Within r2SCAN+rVV10, the reaction OH* + Si(OH)(OtBu)3 → C12H27O4Si* + H2O (Si(OH)(OtBu)3 = tris(tert-butoxy)(hydroxy)silane) at a full inhibitor layer of (dimethylamino)trimethylsilane (bound by SiMe3(NMe2) + H* → SiC3H9* + C2H7N; 0.7 per nm²) on methylated a-SiO2 representing SiOCH, with surface densities of 2.8 nm⁻² for Si-CH3 and 1.4 nm⁻² for OH (1.45 nm² of surface per supercell) (remark: one patch of a glass that a learned potential made; the slab may have a lower form) is found to have a shorter of the two reacting H-O distances at the TS of 1.08 angstrom, a TS H···O distance, longer reacting contact of 1.39 angstrom, a shorter of the two reacting Si-O distances at the TS of 1.75 angstrom and a TS Si···O distance, longer reacting contact of 2.06 angstrom. Methanesulfonic acid adsorbed on bare (0001) face of ruthenium (1.01 nm² of surface per supercell) was studied in r2SCAN+rVV10 (remark: a lower, reacted state exists), where its molar entropy of adsorption (harmonic) at 250 °C and 1 bar equals -173 J/(mol K). The reaction N-H* + HfCl4 → N-HfCl3* + HCl at a full inhibitor layer of butanethiol (bound by BuSH + NH2* → C4H9S* + NH3; 3.8 per nm²), less one molecule per cell, on monoclinic HfO2(001) after amination to coverages of 3.8 nm⁻² bridging NH2 and 3.8 nm⁻² bridging OH (1.06 nm² of surface per supercell) was studied in rev-vdW-DF2//r2SCAN+rVV10 (remark: not checked against measurements; the slab has a lower form), where its ΔEr for non-interacting reactants going to non-interacting products equals 0.06 eV. Bis(cyclopentadienyl)nickel adsorbed on a full inhibitor layer of aniline (bound by aniline → C6H6N* + ½ H2; 4.5 per nm²) on TiN (100), bare (lateral cell area 1.78 nm², under 10 Pa of gas) was studied in transition-state theory on optB88-vdW//r2SCAN+rVV10 (remark: not checked against measurements; its electronic state is in doubt; with estimated vibrations), where its log₁₀ of the equilibrium fractional surface coverage of the undissociated molecule at 250 °C, reactions excluded equals -7.6. Within rev-vdW-DF2//r2SCAN+rVV10, bis(acetylacetonato)dioxomolybdenum adsorbed on a full inhibitor layer of (dimethylamino)trimethylsilane (bound by SiMe3(NMe2) → SiC5H14N* + ½ H2; 2.0 per nm²), less one molecule per cell, on bare (110) face of tungsten (1.48 nm² of surface per supercell) (remark: not checked against measurements) is found to have a molecular adsorption energy (negative if bound) of -4.56 eV. The reaction O-H* + MoO2Cl2 → O-MoO2Cl* + HCl at a full inhibitor layer of bis(dimethylamino)dimethylsilane (bound by SiMe2(NMe2)2 + H* → SiC4H12N* + C2H7N; 2.0 per nm²), less one molecule per cell, on a-MoO3 with 4.1 OH/nm² (Mo native oxide model) (1.46 nm² of surface per supercell) was studied in HSE06-D3(BJ)//r2SCAN+rVV10 (remark: not checked against measurements; one patch of a glass that a learned potential made), where its ΔETS (vs. separated reactants) equals -0.21 eV, its surface reaction barrier starting from the adsorbed state equals 0.62 eV, its change in transition-state energy due to the inhibitor (inhibited − uninhibited, most favorable site on each) equals -0.47 eV, its reaction energy from the separated reactants to the adsorbed products equals -0.73 eV and its ΔEr for non-interacting reactants going to non-interacting products equals -0.44 eV. MoF6 adsorbed on a full inhibitor layer of butanal (bound by butanal → C4H7O* + ½ H2; 5.9 per nm²), less one molecule per cell, on bare (110) face of molybdenum (1.54 nm² of surface per supercell) was studied in r2SCAN+rVV10 (remark: not checked against measurements; it binds more strongly between the inhibitors; the adsorbed precursor is ionized, so this holds only at about one per cell), where its molecular adsorption energy (negative if bound) equals -1.72 eV. The reaction RuH(dmpd)* + H2 → RuH2* + Hdmpd on Si(100)-(2×1), with one H on each dimer atom, carrying the product of Si-H* + Ru(dmpd)2 → Si-Ru(dmpd)* + Hdmpd (with further changes of bonds) (lateral cell area 1.18 nm², under 10 Pa of gas) was studied in transition-state theory on HSE06-D3(BJ)//r2SCAN+rVV10 (remark: not checked against measurements; other bonds change too; the precursor's own reaction is doubtful), where its −kB d ln k_des/d(1/T) of the gaseous product at 250 °C equals 1.58 eV and its base-10 logarithm of the product desorption rate constant in s⁻¹ at 250 °C equals 4.5. 3-hexyne adsorbed on pristine cubic TaN(100), distorted (1.54 nm² of surface per supercell) was studied in optB88-vdW//r2SCAN+rVV10 (remark: not checked against measurements; a structure isn't fully relaxed; its electronic state is in doubt; the ideal slab's distortion is peculiar to this cell), where its molecular adsorption energy (negative if bound) equals -2.24 eV. The reaction Ru(EtCp)2 → C14H17Ru* + H* (by C-H scission; Ru(EtCp)2 = bis(ethylcyclopentadienyl)ruthenium) at a full inhibitor layer of (dimethylamino)dimethyl(octyl)silane (bound by SiMe2(nOct)(NMe2) → SiC12H28N* + ½ H2; 1.3 per nm²) on bare (111) face of copper (1.48 nm² of surface per supercell) was studied in r2SCAN+rVV10 (remark: not checked against measurements; an unconfirmed saddle; the inhibitors move aside, over an unknown barrier), where its ΔETS (vs. separated reactants) equals 1.04 eV, its surface reaction barrier starting from the adsorbed state equals 1.79 eV and its change in transition-state energy due to the inhibitor (inhibited − uninhibited, most favorable site on each) equals 1.08 eV.